* isolated neutral N–Fe atom pair, energetically lowest electronic state obtained: scalar-relativistic r2SCAN splitting between the two lowest-energy electron configurations found (R = 0.4 Å) 0.25 eV, splitting between the two lowest-energy electron configurations found (R = 0.45 Å) 0.42 eV, splitting between the two lowest-energy electron configurations found (R = 0.5 Å) 0.20 eV, splitting between the two lowest-energy electron configurations found (R = 0.6 Å) 0.98 eV, splitting between the two lowest-energy electron configurations found (R = 1.1 Å) 0.79 eV, splitting between the two lowest-energy electron configurations found (R = 1.2 Å) 0.25 eV
* clean GaAs(110), surface Ga atom (bonded to 3 As, and to O of the adsorbate; 0.5 Å below the adsorbate-free surface's top heavy atom) beside intact adsorbed MeOH, at a coverage of 0.74/nm²: PBEsol ΔSCF on r2SCAN+rVV10 geometries (remark: its lab check passed, but had no case like this) ΔEB(Ga 2p3/2) relative to the substrate line 0.17 eV